Calculated properties

* monoclinic Ga2AlN3 (Cm), (100) in-plane biaxial strain of -4.5%: PBE directional harmonic mean hole mass ⟨1/m_h*⟩⁻¹ 0.568 m0, strain-induced change in total energy 52.91 meV/atom, half-trace of the in-plane stress tensor (compression negative) -17.14 GPa
* CsP4F13 (I-4): r2SCAN directional harmonic mean hole mass ⟨1/m_h*⟩⁻¹ 3.350 m0